Computed values

## Zr₃Al₃C₅ in P6₃/mmc, no. 194
r²SCAN, with independent particles results
film's extinction coefficient k at 248 nm: 1.53
film's refractive index n at 248 nm: 2.82

## Ba₂GaPSe₂ in Pnma, no. 62
r²SCAN with the gap of HSE06, with independent particles results
film's extinction coefficient k at 248 nm: 1.29
film's refractive index n at 248 nm: 2.77

## YPt₂CdBi₂ in I4̄2d, no. 122
r²SCAN+rVV10, with independent particles results
film's extinction coefficient k at 248 nm: 2.04
film's refractive index n at 248 nm: 2.26

## PtPS in Pbcn, no. 60
r²SCAN with the gap of HSE06, with independent particles results
film's extinction coefficient k at 248 nm: 1.97
film's refractive index n at 248 nm: 2.87

## Li₄Ag₂PoTe₂ in P3̄m1, no. 164
r²SCAN+D4 with the gap of HSE06, with independent particles results
film's extinction coefficient k at 248 nm: 1.61
film's refractive index n at 248 nm: 2.84

## Hf₄TiSnC₄ in P6₃mc, no. 186
r²SCAN, with independent particles results
film's extinction coefficient k at 248 nm: 2.04
film's refractive index n at 248 nm: 2.23

## BaPd₂O₄ in I4₁/a, no. 88
r²SCAN, with independent particles results
film's extinction coefficient k at 248 nm: 0.92
film's refractive index n at 248 nm: 1.71

## CaLaAgSeS2 in Imm2
r²SCAN with the gap of HSE06, with independent particles results
film's extinction coefficient k at 248 nm: 1.41
film's refractive index n at 248 nm: 2.65

## CuPt₃O₆ in Cmmm, no. 65
r²SCAN+U, with independent particles results
film's extinction coefficient k at 248 nm: 1.58
film's refractive index n at 248 nm: 2.04

## BaRuIrB₂ in I4̄m2, no. 119
r²SCAN, with independent particles results
film's extinction coefficient k at 248 nm: 1.52
film's refractive index n at 248 nm: 2.38

## TlPbTiTaS₆ in P2₁/m, no. 11
r²SCAN with the gap of HSE06, with independent particles results
film's extinction coefficient k at 248 nm: 1.86
film's refractive index n at 248 nm: 2.70

## Hg₂BeTe₃ in Cc, no. 9
r²SCAN with the gap of HSE06, with independent particles results
film's extinction coefficient k at 248 nm: 1.65
film's refractive index n at 248 nm: 2.44